Computed values

1. La-Au-Ag-Pb compound La$_2$Au$_4$AgPb (space group R-3m): PBE formation energy -0.63 eV/atom
2. MgGe$_2$Br$_6$ (space group P-3m1): rSCAN (remark: doubtful: it includes the strain energy of another functional's geometry) formation energy -1.05 eV/atom
3. BaHfO$_2$S (space group P4/mmm): MACE-MPA-0 (machine-learned potential) formation energy -2.85 eV/atom
4. ZrSn3Se8 (space group R-3m): PBE (remark: doubtful: it includes the strain energy of another functional's geometry) formation energy -0.49 eV/atom
5. zinc telluride (ZnTe) (space group Cmcm): PBEsol formation energy -0.14 eV/atom; vs measured: ZnTe (F-43m): formation enthalpy -30 kcal/mol (298 K)
6. ordered Na$_{0.8}$Li$_{0.2}$Br (space group I4/mmm): PET-MAD-S 1.6 (machine-learned potential) formation energy -1.88 eV/atom
7. NiTeO$_3$ (space group Pnma): PBE+U formation energy -1.39 eV/atom
8. pyrargyrite Ag3SbS3 (space group R3c): PET-OMat-S+D3(BJ) (machine-learned potential) formation energy -0.19 eV/atom; vs measured: formation enthalpy -141 kJ/mol (298 K, EMF)
9. LiSb$_2$GaSe$_5$ (space group P3m1): optB88-vdW formation energy -0.46 eV/atom
10. Ga$_2$S$_2$Te (space group I4$_1$md): TPSS formation energy -0.59 eV/atom
11. La-Cd-Ga compound La$_2$CdGa (space group Amm2): PBEsol (remark: doubtful: it includes the strain energy of another functional's geometry) formation energy -0.38 eV/atom
12. Zr2Ta2Si3Ge (space group Pm): r2SCAN+SOC (remark: doubtful: it includes the strain energy of another functional's geometry) formation energy -0.37 eV/atom